Calculated properties

PtPdAgIn (Pmmm, orthorhombic) / HSE06 / transverse speed of sound in a polycrystal: 2.067 km/s / elastic Debye temperature: 270.2 K
MgCdZn<sub>4</sub>S<sub>6</sub> (Pmm2, orthorhombic) / PBEsol / transverse speed of sound in a polycrystal: 2.614 km/s / elastic Debye temperature: 318.5 K
ordered Cd<sub>0.5</sub>Hg<sub>0.5</sub>S<sub>0.25</sub>Se<sub>0.25</sub>Te<sub>0.5</sub> (Cmm2, orthorhombic) / Stillinger-Weber (force field) / transverse speed of sound in a polycrystal: 1.730 km/s / elastic Debye temperature: 185.6 K
InGaAs2O8 (P-1) / PBEsol / transverse speed of sound in a polycrystal: 4.078 km/s / elastic Debye temperature: 622.4 K
Bi<sub>3</sub>SbO<sub>2</sub>Te<sub>4</sub> (Cm, monoclinic) / PBEsol / transverse speed of sound in a polycrystal: 1.365 km/s / elastic Debye temperature: 150.0 K
CoRh<sub>3</sub>As<sub>4</sub> (Pm, monoclinic) / PET-OMat-S (machine-learned potential) / transverse speed of sound in a polycrystal: 2.553 km/s / elastic Debye temperature: 342.8 K
ordered In<sub>0.25</sub>Al<sub>0.75</sub>P<sub>0.75</sub>Sb<sub>0.25</sub> (P3m1, trigonal) / PBEsol / transverse speed of sound in a polycrystal: 3.124 km/s / elastic Debye temperature: 361.2 K
Nb3V2Ge (Cmmm) / PET-MAD-S 1.6 (machine-learned potential) / transverse speed of sound in a polycrystal: 2.197 km/s / elastic Debye temperature: 293.7 K
Ge<sub>2</sub>AlTaO<sub>6</sub> (R-3m, rhombohedral) / HSE06 / transverse speed of sound in a polycrystal: 3.737 km/s / elastic Debye temperature: 541.8 K
Zr3FeZn2 (P4/mmm) / PBEsol / transverse speed of sound in a polycrystal: 2.169 km/s / elastic Debye temperature: 283.0 K
ordered Ca<sub>4</sub>Sn<sub>0.5</sub>Ge<sub>0.5</sub>P (I4/mmm, tetragonal) / MACE-MPA-0 (machine-learned potential) / transverse speed of sound in a polycrystal: 2.540 km/s / elastic Debye temperature: 272.0 K
Hg<sub>2</sub>Mg<sub>3</sub>ZnS<sub>6</sub> (Cm, monoclinic) / MACE-MPA-0 (machine-learned potential) / transverse speed of sound in a polycrystal: 2.109 km/s / elastic Debye temperature: 244.9 K
MgLu<sub>3</sub>O (Pm-3m, cubic) / HISS / transverse speed of sound in a polycrystal: 2.479 km/s / elastic Debye temperature: 295.6 K
MnCo<sub>2</sub>Al<sub>3</sub> (P4/mmm, tetragonal) / PBEsol / transverse speed of sound in a polycrystal: 4.249 km/s / elastic Debye temperature: 618.9 K
La<sub>4</sub>Cu<sub>2</sub>LiZnSi<sub>4</sub> (Imm2, orthorhombic) / PBEsol / transverse speed of sound in a polycrystal: 2.775 km/s / elastic Debye temperature: 331.5 K
ScInO<sub>3</sub> (Pna2<sub>1</sub>, orthorhombic) / PBEsol / transverse speed of sound in a polycrystal: 3.608 km/s / elastic Debye temperature: 529.0 K